Computed values

Task: estimate the PET-OMAD-S (machine-learned potential) result for Mg2ScWS6 (magnesium scandium tungsten sulfide) (R3).
Answer: Voigt–Reuss–Hill shear modulus 37.00 GPa, E_VRH 96.51 GPa, elastic tensor component C11 126.2 GPa, elastic tensor component C12 55.55 GPa, elastic tensor component C13 63.58 GPa and elastic tensor component C33 121.8 GPa

Q: What does PET-MAD-S 1.6 (machine-learned potential) give for Sr2AlVO6 (Fm-3m)?
A: The Voigt–Reuss–Hill shear modulus is 126.8 GPa, the E_VRH is 309.5 GPa, the elastic tensor component C11 is 317.1 GPa, the elastic tensor component C12 is 117.9 GPa, the elastic tensor component C44 is 149.1 GPa and the ν_VRH is 0.220.